{"formula": "non-crystalline Ga-Zn oxide of metal composition Ga:Zn = 1:5", "case": "Zn atom (neighbours O at 1.97, 2.02 and 2.06 Å; H at 1.62 Å; nearest metal Zn at 2.69 Å; 1.62 Å from the defect) at interstitial H (charge -1; as H on metal; nearest metals Zn at 1.6 Å, Zn at 1.7 Å, Zn at 3.2 Å, Zn at 3.2 Å and Zn at 3.2 Å)", "xc": "HSE06 ΔSCF on r2SCAN geometries", "remark": "not checked against measurements; a learned potential made the glass; usually not the lowest form at this charge; without the cell's charged background, about 0.2 eV higher per unit of positive charge", "zinc 2p core-level binding energy minus its mean value in the film without defects [eV]": 0.33}
{"formula": "non-crystalline Al₂O₃ layer over a non-crystalline In₃GaZn₂O₈ underlayer", "case": "Zn atom (bonded to 3 O at 1.88 to 2.21 Å and 1 N at 1.98 Å; bonded to the added N; 0.2 Å into the amorphous In3GaZn2O8 from the interface) at an O vacancy with added NH (charge 0; 1.1 Å into the amorphous In3GaZn2O8 from the interface) in a stack", "xc": "PBEsol ΔSCF on HSE06 geometries", "remark": "atoms' shifts narrowly missed their lab check; one small model of the interface", "ΔE_B(Zn 2p) relative to the same atom in the defect-free system [eV]": -0.29, "contribution of initial-state effects to the zinc 2p XPS shift compared with the same atom without the defect [eV]": -0.20, "final-state term of ΔE_B(Zn 2p) relative to the same atom in the defect-free model [eV]": -0.09}
{"formula": "amorphous InGaZnO4 (cooled at 3 K/ps)", "case": "Zn atom (neighbours O at 1.92, 1.93, 2.06 and 2.18 Å; nearest metal Zn at 2.86 Å; 2.28 Å from the defect) at an O vacancy (charge +2; the missing O was bonded to 1 In, 1 Ga and 2 Zn; nearest metals Zn at 2.1 Å, In at 2.2 Å, Zn at 2.3 Å, Ga at 2.6 Å and Ga at 3.6 Å)", "xc": "LAK ΔSCF on r2SCAN geometries", "remark": "not checked against measurements; a learned potential made the glass; includes a lasting rearrangement of the glass; without the cell's charged background, about 0.2 eV higher per unit of positive charge", "zinc 2p core-level binding energy minus its mean value in the film without defects [eV]": 0.56}
{"formula": "non-crystalline In-Zn oxide of metal composition In:Zn = 1:5", "case": "Zn atom (neighbours O at 1.94, 1.98, 2.05, 2.16 and 2.41 Å; nearest metal Zn at 2.81 Å), melt-quench model no. 2, without defects", "xc": "LAK ΔSCF on r2SCAN geometries", "remark": "not checked against measurements; a learned potential made the glass", "zinc 2p core-level binding energy minus its mean value in the film without defects [eV]": 0.16}
{"formula": "amorphous mixed oxide of indium, gallium and zinc in the atomic proportions 4:2:3", "case": "Zn atom (neighbours O at 1.80, 1.87 and 1.97 Å; nearest metal In at 2.99 Å), melt-quench model no. 1, without defects", "xc": "LAK ΔSCF on r2SCAN geometries", "remark": "not checked against measurements; a learned potential made the glass", "zinc 2p core-level binding energy minus its mean value in the film without defects [eV]": 0.82}
{"formula": "non-crystalline In-Zn oxide of metal composition In:Zn = 1:3", "case": "Zn atom (neighbours O at 1.95, 1.99, 2.03 and 2.11 Å; nearest metal Zn at 2.89 Å; 2.04 Å from the defect) at an O vacancy (charge +2; the missing O was bonded to 1 In and 4 Zn; nearest metals Zn at 2.0 Å, Zn at 2.0 Å, In at 2.3 Å, Zn at 2.8 Å and Zn at 2.9 Å)", "xc": "HSE06 ΔSCF on r2SCAN geometries", "remark": "not checked against measurements; a learned potential made the glass; without the cell's charged background, about 0.2 eV higher per unit of positive charge", "zinc 2p core-level binding energy minus its mean value in the film without defects [eV]": 0.57}
{"formula": "amorphous mixed oxide of indium, gallium and zinc in the atomic proportions 1:1:2", "case": "metal atom (of those within 4 Å) whose 1s level changes most at an O vacancy (charge +2)", "xc": "HSE06 ΔSCF on r2SCAN geometries", "remark": "not checked against measurements; a learned potential made the glass; without the cell's charged background, about 0.2 eV higher per unit of positive charge; some sites include a lasting rearrangement of the glass", "Zn 2p BE shift vs. the defect-free film's Zn mean (average of 9 Zn sites) [eV]": 0.80, "minimum Zn 2p core-level shift (CLS) across 9 Zn sites, referenced to the mean Zn binding energy in the defect-free film [eV]": 0.59, "maximum ΔE_B(Zn 2p) over 9 Zn-occupied sites, referenced to the mean for Zn in the defect-free film [eV]": 1.03}
{"formula": "amorphous Ga-Zn oxide (Ga:Zn = 1:1)", "case": "Zn atom (neighbours O at 1.89, 1.98, 2.01 and 2.12 Å; nearest metal Zn at 2.80 Å), defect-free, quenched sample 2", "xc": "LAK ΔSCF on r2SCAN geometries", "remark": "not checked against measurements; a learned potential made the glass", "zinc 2p core-level binding energy minus its mean value in the film without defects [eV]": -0.09}